Computed values

| Formula | Symmetry | System | Theory | Remark | Result |
|---|---|---|---|---|---|
| gallium(III) phosphide (GaP) | - | Pd$_{Ga}$, net spin moment: 2 μB for charge -1, 1 μB for charge -2 | DD-r²SCAN | the spin is unsure; such barriers missed their lab check, and real ones can be far lower | ΔE$_{b}$ for e⁻ capture (Marcus), initial charge state -1 0.72 eV; activation barrier for capture of a hole at charge -2, Marcus model 2.45 eV |
| Si-O bond-breaking step in wet etching of Hf silicate by aqueous H$_{3}$PO$_{4}$ (cluster model Si(OH)$_{3}$-OHf(OH)$_{3}$) | - | plus 3 explicit H2O, etchant conc. 1 M, proceeding associatively | PBE0-D3(BJ)/SMD//B3LYP-D4 | this method missed its lab check; the metal has fewer neighbors than in many solids, so may react far more easily than its film; the metal may hold too few waters; forms with a further bridge, which can be much lower, were left out | Gibbs energy of activation at 25 °C taken as the largest increase from the reactants or any preceding minimum 82.7 kJ/mol; log10 of the Eyring rate constant per bond (s⁻¹) at 25 °C and 1 M etchant -1.7 |
| aqueous SiF$_{3}$-N(CH$_{3}$)SiH$_{3}$ + HF + H$_{3}$O⁺ reaction (Si–N cleavage, SiCN cluster model) | - | reactants plus 3 explicit H2O, preformed etchant complex conc. 1 M, associative mechanism | r²SCAN-D4/SMD//B3LYP-D4 | this method missed its lab check; no saddle was found, so a constrained structure stands in for it | free energy of the third transition state (Si-N bond breaking) with respect to the isolated reactants at 25 °C 7.7 kJ/mol |
| amorphous In-Ga oxide (In:Ga = 1:2) | - | Ga atom (bonded to 4 O at 1.79 to 1.92 Å), defect-free, quenched sample 5 | r²SCAN with semicore states | such values missed their lab check; a learned potential made the glass | quadrupole interaction constant C_Q of the ⁷¹Ga nucleus 23.1 MHz |
| cobalt (Co) | No. 194 | F$_{i}$, FM, p(HF) = p(H$_{2}$) = 1 bar, compound formation neglected | PBEsol on rescaled RPBE geometries | not checked against measurements | log₁₀ solubility of F (F/host atomic ratio) at 100 °C -66.7; log₁₀ solubility of F (F/host atomic ratio) at 400 °C -39.0; log₁₀ solubility of F (F/host atomic ratio) at 800 °C -26.1 |
| metathesis reaction TaF$_{5}$ + GeH$_{4}$ → TaHF$_{4}$ + GeH$_{3}$F in the gas phase | - | - | transition-state theory with Eckart tunneling on ωB97M-V//ωB97X-D3(BJ) | not checked against measurements | log₁₀ of the rate coefficient in cm³ molecule⁻¹ s⁻¹ at 100 °C in the high-pressure limit -26.1; log₁₀ of the rate coefficient in cm³ molecule⁻¹ s⁻¹ at 200 °C in the high-pressure limit -23.3; log₁₀ of the rate coefficient in cm³ molecule⁻¹ s⁻¹ at 300 °C in the high-pressure limit -21.4; log₁₀ of the rate coefficient in cm³ molecule⁻¹ s⁻¹ at 400 °C in the high-pressure limit -20.1 |
| monolayer of WSe$_{2}$ atop a polar In$_{2}$S$_{3}$ monolayer isostructural with α-In$_{2}$Se$_{3}$ | - | 2×2 on √3×√3 cells, rotated by 30°, the polar layer strained to fit | r²SCAN+rVV10 | not checked against measurements | absolute electrostatic potential step across an isolated α-In$_{2}$Se$_{3}$-type In$_{2}$S$_{3}$ layer on this lattice 1.663 V |
| α-quartz silicon dioxide | No. 154 | V$_{O}$-C$_{Si}$, N↑ − N↓ equivalent to 1 μB at q = +1 and 0 μB at q = 0, higher-lying local minimum at q = +1 | DFT-HSE06 | one charge is never the lowest (negative U); one vibration describes it poorly; such barriers missed their lab check, and real ones can be far lower | E$_{b}$,p (classical, CC diagram, q = 0 before capture) 0.00 eV; activation barrier for capture of a hole at charge 0, Marcus model 0.00 eV |
| the aqueous equilibrium [Rh(NH3)2(H2O)4]³⁺ + NH3 ⇌ [Rh(NH3)3(H2O)3]³⁺ + H2O | - | - | ωB97M-V/SMD//B3LYP-D4 with no outer waters | this method missed its lab check; the method's mean absolute error on like measurements is 9.3 log units | log stability constant (log₁₀ K) at 25 °C 12.1; standard Gibbs free energy change for the reaction at 25 °C -69.1 kJ/mol |
| titanium disilicide (TiSi$_{2}$) | No. 70 | freestanding (010) thin film (t = 1.24 nm), axes labelled so that a is shortest and c longest, 18-layer slab, both surfaces Si-terminated, cut plane 0.72 Å above the next Ti layer, 4.9 H atoms/nm² in an ordered overlayer on the upper surface, T = 300 K, transport along [100], atomic-sphere projection | DFT-r2SCAN | - | ballistic conductance projected onto the H adsorbate, normalized to the total 0.3 %; proportion of the total ballistic conductance G$_{bal}$ in atomic plane 1 from the top (a plane of silicon) 1.3 %; proportion of the total ballistic conductance G$_{bal}$ in atomic plane 2 from the top (a plane of titanium) 16.3 %; proportion of the total ballistic conductance G$_{bal}$ in atomic plane 3 from the top (a plane of silicon) 1.2 %; proportion of the total ballistic conductance G$_{bal}$ in atomic plane 4 from the top (a plane of silicon) 1.2 %; proportion of the total ballistic conductance G$_{bal}$ in atomic plane 5 from the top (a plane of titanium) 10.8 % |
| outward F diffusion at CoSi(100) (Co/Si termination) | - | subsurface (up to 2.15 Å deep) → surface, most stable site of each, for the weakest-bound F at 5.1 atoms/nm² (4/cell), others still adsorbed | r²SCAN+rVV10 + harmonic transition-state theory on rescaled rev-vdW-DF2 geometries and vibrations | not checked against measurements; the slab may have a lower magnetic state; the saddle leads to a state with another adatom moved | lg(k/s⁻¹) at 200 °C 12.0; lg(k/s⁻¹) at 300 °C 12.2; lg(k/s⁻¹) at 400 °C 12.3 |
| Si(100)-(2×1), with one H on each dimer atom | - | reaction Si-H* + Al2Me6 → Si-Al2Me5* + CH4 (ligand exchange on a hydrogen-ended surface), 1.18 nm² cell | transition-state theory on rev-vdW-DF2//r²SCAN+rVV10 | not checked against measurements | log10 k for the surface reaction of the adsorbed reactant (k in s⁻¹, 100 °C) -8.0; log10 k for the surface reaction of the adsorbed reactant (k in s⁻¹, 200 °C) -3.6; log10 k for the surface reaction of the adsorbed reactant (k in s⁻¹, 300 °C) -0.8; log10 k for the surface reaction of the adsorbed reactant (k in s⁻¹, 400 °C) 1.2 |